Crystal	Space group	Method	Result
Sm₃ONSe₂	C2/m, no. 12	DFT-r2SCAN	hole effective mass at 14° from the a axis 1.0 m_e; b-axis hole mass m_h,b 1.3 m_e; hole effective mass at 14° from the normal to the ab plane 4.8 m_e
NaBaEuSi₃O₉	P2₁2₁2₁, no. 19	DFT-r2SCAN	m_h* along a 21 m_e; b-axis hole mass m_h,b 31 m_e
TiTaO₄	P2₁/c, no. 14	r2SCAN+U	m_h* along c 4.7 m_e; b-axis hole mass m_h,b 5.3 m_e
Rb5(HF2)F4·2H2O	Pccn	DFT-r2SCAN	m_h* along c 24 m_e
CuMgAuO₄	Imma, no. 74	DFT-r2SCAN	b-axis hole mass m_h,b 1.0 m_e; m_h* along a 2.5 m_e
CsRb₂ZnCl₅	I4/mcm, no. 140	r2SCAN+rVV10	hole eff. mass (ab plane) 32 m_e; m_h* along c 1.2 m_e
RbAc(SO4)2	P-1	DFT-r2SCAN	hole effective mass at 5° from the normal to the bc plane 8.1 m_e; hole mass m_h at 13 degrees from [01−1] 30 m_e
LiAgRuCl₆	P-31c, no. 163	DFT-r2SCAN	hole eff. mass (ab plane) 3.2 m_e; m_h* along c 3.7 m_e
CaMnO2Br	C2/m	r2SCAN+U	b-axis hole mass m_h,b 2.5 m_e; [101] hole mass 5.2 m_e
Hg₂OsF₈	P-1, no. 2	DFT-r2SCAN	hole mass m_h at 8 degrees from [011] 1.6 m_e; hole mass m_h at 21 degrees from [01−1] 19 m_e; hole effective mass at 11° from the a axis 25 m_e
AuGa4S7	Pmn21	r2SCAN+rVV10	m_h* along a 0.63 m_e; b-axis hole mass m_h,b 8.7 m_e; m_h* along c 12 m_e
Cu5PdCl12	P-1	r2SCAN+rVV10	hole mass m_h at 3 degrees from [1−10] 20 m_e
TlTi2Br6	C2/m	r2SCAN+U+rVV10	b-axis hole mass m_h,b 2.0 m_e; hole effective mass at 19° from the a axis 4.5 m_e; hole effective mass at 19° from the normal to the ab plane 23 m_e
Cm₂SeF₄	R-3m, no. 166	DFT-r2SCAN	hole eff. mass (ab plane) 0.90 m_e
FrCr₅Se₈	C2/m, no. 12	DFT-r2SCAN	hole mass m_h at 11 degrees from [10−1] 0.70 m_e; b-axis hole mass m_h,b 2.5 m_e; hole mass m_h at 28 degrees from [101] 9.1 m_e
BaTe3O8	C2/c	DFT-r2SCAN	hole effective mass at 2° from the a axis 1.6 m_e; b-axis hole mass m_h,b 5.6 m_e; hole effective mass at 2° from the normal to the ab plane 6.3 m_e
MnV₂SbO₈	Cmmm, no. 65	r2SCAN+U	b-axis hole mass m_h,b 0.28 m_e; m_h* along c 0.69 m_e
Ba₂CdZnO₂Se₂	P3m1, no. 156	DFT-r2SCAN	hole eff. mass (ab plane) 0.79 m_e; m_h* along c 12 m_e
Na₂ScReO₆	R-3, no. 148	DFT-r2SCAN	hole eff. mass (ab plane) 4.6 m_e; m_h* along c 4.5 m_e
La₃O₄At	P4/mmm, no. 123	DFT-r2SCAN	hole eff. mass (ab plane) 1.9 m_e
monoclinic germania	-	DFT-r2SCAN	m* of holes at 5° from the c-axis 1.8 m_e; b-axis hole mass m_h,b 3.3 m_e; hole effective mass at 5° from the normal to the bc plane 5.9 m_e
Rb2SnBr5Cl	I4mm	r2SCAN+rVV10	hole eff. mass (ab plane) 0.95 m_e; m_h* along c 13 m_e
Li₂AgSbBr₆	R3, no. 146	r2SCAN+rVV10	hole eff. mass (ab plane) 1.6 m_e; m_h* along c 1.5 m_e
SrLaCu₂AmO₆	I4mm, no. 107	DFT-r2SCAN	hole eff. mass (ab plane) 3.3 m_e